DFT results

When a pair made of P replacing Ge and an O vacancy (P_{Ge}–V_{O}) in alpha-quartz germanium dioxide (space group P3₁21, No. 152) (charge -1) is calculated with DFT (r2SCAN) (remark: such values missed their lab check), the initial-state O 1s binding-energy shift from the perfect crystal (one atom 0.1 Å from the defect's centre) is -1.66 eV, the initial-state O 1s binding-energy shift from the perfect crystal (mean over 2 atoms 2.5 Å from the defect's centre) is 0.12 eV, the initial-state O 1s binding-energy shift from the perfect crystal (one atom 2.8 Å from the defect's centre) is 0.28 eV, the initial-state Ge 2p binding-energy shift from the perfect crystal (one atom 2.8 Å from the defect's centre, the lower in value of 2 sorts there) is -0.37 eV, the initial-state Ge 2p binding-energy shift from the perfect crystal (one atom 2.8 Å from the defect's centre, the higher in value of 2 sorts there) is -0.09 eV and the initial-state Ge 2p binding-energy shift from the perfect crystal (one atom 2.9 Å from the defect's centre) is -2.76 eV.
We ran PBEsol ΔSCF on r2SCAN geometries on a pair made of Al replacing Si and Ti replacing Si (Al_{Si}–Ti_{Si}) in 4H-silicon carbide (4H polytype, charge -1, on the Si site with 4 C at 1.89 to 1.90 Å and the Si site with 4 C at 1.88 to 1.89 Å, atom: Ti with 4 C at 1.97 to 2.02 Å, part of the defect) (remark: such values missed their lab check, which had only other elements) and found that its core-level Ti 2p binding-energy shift (relative to Ti on Si's site at charge 0) is -0.52 eV.
We ran DFT (PBEsol) on a perovskite-type CaTiO₃/CaHfO₃ superlattice with (001) interfaces (1 and 1 cation planes in turn, stress-free) (remark: not checked against measurements) and found that its energy relative to 0.5 perovskite CaTiO3 + 0.5 perovskite CaHfO3 is 61.0 meV per formula unit.
When Ta diffusing by the vacancy mechanism in cubic Mo-Al compound Mo₃Al (space group Pm3̄n, No. 223) (on Mo's site, paired with a vacancy of Mo, rich limits set by the pure elements or spontaneous vacancies, ignoring other compounds) is calculated with PBEsol on r2SCAN geometries (remark: the same calculation in r2SCAN missed its lab check; an upper bound; diffusion in real samples may be far faster), the activation energy of diffusion with equilibrium vacancies (Mo-rich) is 6.88 eV and the activation energy of diffusion with equilibrium vacancies (Al-rich) is 6.56 eV.
We ran r2SCAN+rVV10 on the reaction Ge-H* + AlCl3 → Ge-AlCl2* + HCl (ligand exchange on a hydrogen-ended surface) on H-saturated Ge(100)-(2×1) dimer surface, one H per dimer atom (1.28 nm² cell) (remark: not checked against measurements; other bonds change too) and found that its reaction energy (from the separated reactants to the separated products) is 0.77 eV, its reaction energy (from the separated reactants to the adsorbed products, before desorption) is 0.14 eV and its desorption energy of the gaseous product is 0.63 eV.
We ran r2SCAN+rVV10 on the band of the bend of CH bonded to two C and Ru (mixed with the C-C stretch of CH bonded to two C and Ru; the highest in wavenumber of 3 such; 2 modes per cell) at the reacting site before the step O-Ru(EtCp)* + N2H4 → O-Ru(NHNH2)* + EtCpH (earlier: Ru(EtCp)(dmpd) binds at O-H and loses dmpd as Hdmpd; dmpd = 2,4-dimethylpentadienyl) on α-cristobalite SiO₂(101) with a single-silanol density of 4.9 nm⁻² (1.6 nm² cell) (remark: such values missed their lab check in r2SCAN+rVV10) and found that its harmonic wavenumber of the band's lowest mode is 1206 cm-1 and its harmonic wavenumber of the band's highest mode is 1235 cm-1.
We ran HSE06-D3(BJ)//r2SCAN+rVV10 with a ωB97M-V cluster correction on the etch step (*Si)SiF3 + *Ge-F → *Si-*Ge + SiF4(g), where the two that stay were already bonded before the step (SiF4 leaving, with a neighbour's F; once the site has reacted with 2 F2) on Si₀.₅Ge₀.₅(100)-(2×1):F (one F per dimer atom) (at the Si that starts bonded to F at 1.56, F at 1.58, F at 1.60 and Si at 2.33 Å, whose 2.33 Å bond breaks, 1.22 nm² cell) (remark: r2SCAN+rVV10 missed its lab check on barriers; one random arrangement of the alloy) and found that its activation barrier is 0.92 eV.
When a Cl atom (bonded to Si; one of 3 alike) of intact adsorbed SiCl4 on amorphous HfO2 with 6.7 F per nm² (coverage 0.84 per nm²) is calculated with HSE06 ΔSCF on r2SCAN+rVV10 geometries (remark: its lab check passed, but had no case like this; one small patch, and a learned potential made the glass; the surface is metastable, as it has a lower form; at best metastable, as a reacted form is lower), the core-level Cl 2p3/2 binding energy (from the vacuum level of the adsorbate-free surface, calibrated to one measured line) is 206.68 eV.